First-principles data

The (115) surface of W4Re [Fmmm] was studied in DFT-r2SCAN, where its surface energy σ equals 3.42 J m⁻². Within DFT-r2SCAN, the (21-31) surface of Ce3Rh4 [R-3] is found to have a surface energy σ of 1.24 J m⁻². Within DFT-r2SCAN, the (103) face of ZnLaSbO [P4/nmm] (remark: may be polar) is found to have a surface energy σ of 0.72 J m⁻². Within DFT-PBEsol, the (20-23) face of V2InN (vanadium indium nitride) [P6_3/mmc] is found to have a surface energy σ of 1.69 J m⁻². Within DFT-r2SCAN, the (10-3) face of CsC2N5 [C2/c] is found to have a surface energy σ of 0.10 J m⁻². The (201) surface of Rb2Te3 [Pnma] was studied in r2SCAN+rVV10, where its surface energy σ equals 0.24 J m⁻². Within DFT-r2SCAN, the (101) face of intermetallic Ti2TaPt5 [Ibam] is found to have a surface energy σ of 2.09 J m⁻². The (100) face of Ti3MgLa2Sr2O12 [P1] was studied in DFT-r2SCAN, where its surface energy σ equals 1.26 J m⁻².